Simulation summary

VGd4O4Se4 (space group C2/m) / HSE06 / calculated band gap 1.84 eV
iron indium plutonium oxide (FeIn2PuO8) (space group Cmmm) / HSE06 / calculated E_g (direct) 2.04 eV